HfCu4Zn (F-43m); PBEsol (remark: doubtful); electron-phonon coupling constant λ 0.107; electrons' mean free path at 300 K 22.69 nm
Sc6Co3In2Ga (Cmmm); optB88-vdW (remark: doubtful: it includes the strain energy of another functional's geometry); energy of formation -0.47 eV/atom
As₂CaGeO₈ (C2/m); r2SCAN+D3(BJ); energy of formation -1.89 eV/atom
ordered ZrVSn₀.₅Ge₀.₅ (Imma); PET-MAD-S 1.6 (machine-learned potential); energy of formation -0.52 eV/atom
ordered Cd₀.₅Zn₀.₅S₀.₅Se₀.₅ (Pm); PBEsol (remark: doubtful); mean electronic relative permittivity 6.881; long-wavelength refractive index (mean over directions) 2.623
SrCoCu2O4 (P4/mmm); r²SCAN (remark: doubtful: the cell isn't fully relaxed); energy of formation -1.38 eV/atom
BaNb₂O₆ (Pbam); mTASK; mean electron mass 0.90 m_e
Al₆HfZn₃Zr₂ (C2/m); PET-MAD-S 1.6 (machine-learned potential); shear modulus (Hill average) 71.12 GPa; Young's modulus (Hill average) 172.9 GPa; highest zone-centre vibration of the computed cell 352.9 cm⁻¹; energy of mixing from HfZnAl2 and ZrZnAl2 in the P4/mmm structure -1.668 meV/atom; Poisson's ratio (Hill average) 0.215; longitudinal speed of sound in a polycrystal 5.706 km/s